SrCuCoF7 in C2/c | r2SCAN+U | maximum altermagnetic spin splitting 0.48 eV | average AM spin splitting 0.182 eV | energy by which the lowest altermagnetic ordering is favored over its best non-AM competitor 3.7 meV per magnetic atom
monoclinic LiMnMoO₄F in C2/c | r2SCAN | maximum altermagnetic spin splitting 0.29 eV | average AM spin splitting 0.080 eV | energy by which the lowest altermagnetic ordering is favored over its best non-AM competitor 1.1 meV per magnetic atom